Simulation summary

YAlO3 in R32, -3% uniaxial strain along [0001] by GW (G₀W₀@PBE) => theoretical band gap 5.87 eV
Zr3Sc in Pm-3m, +3.38% shear strain between [110] and [001] by vdW-DF-cx (remark: doubtful: it includes the strain energy of another functional's geometry) => strain-induced change in total energy 3.602 meV atom⁻¹
SnPbO2 in #99, -1.5% (001) biaxial strain by r2SCAN+rVV10 => lowest zone-centre optic mode frequency (negative when imaginary) 103.8 1/cm
V3Pd5Pb2 in R-3m by PBE => magnetic moment 0.02 μB per atom
alpha-Zr2N2S by PBEsol (remark: without LO-TO splitting) => top zone-centre optical mode 593 1/cm
Cd4Se3Te in #8, [010], [100] shear strain component = +3.38% by r2SCAN => hole conductivity effective mass (directional harmonic mean) 0.226 m_e, strain-induced change in total energy 1.195 meV atom⁻¹, shear stress 0.369 GPa
TiCrCo2B2 in #189 by PBE => enthalpy of formation -0.53 eV/atom
HfZrO4 in #65, +1% (001) biaxial strain by GLLB-SC => theoretical band gap 6.47 eV
Al5P4As in #82, uniaxially strained by +1.2% along [001] by HSE06@PBE => theoretical band gap 2.21 eV
TiMo3S4Se4 in #25 by LDA => volume per atom 18.4 A^3/atom
LaPd2Ge2 in #139, external pressure of 6 GPa by PBE => a-axis lattice constant 4.326 Å, lattice parameter c 10.07 Å, density 8.763 g/cm^3, average nearest-neighbor distance 2.651 Å, shortest bond length from La to its first coordination sphere 3.298 Å, longest La bond length in the first coordination shell 3.318 Å [measured: LaPd2Ge2 (CeAl2Ga2 type, I4/mmm) at ambient pressure: a = 4.338, c = 10.063 Å]
K2SrC2O6 in #166 by HSE06 => theoretical lowest direct bandgap 5.711 eV
AuCuV2Se4 in #187, external pressure of 15 GPa by PBE => DOS within ~0.2 eV of EF 0.397 states/eV per atom
ZnGeAl in #99, using the ZnLiAl cell parameters by PBE => theoretical band gap 0.00 eV
SiGe in #51, external pressure of 6 GPa by GFN1-xTB (tight binding) => volume per atom 21.7 A^3/atom
ZnRuPBi in #160, using the CdRuPBi cell parameters by PBE => average nearest-neighbor distance 2.582 Å, mean bond length between the Zn site and its 13 nearest neighbours 3.219 Å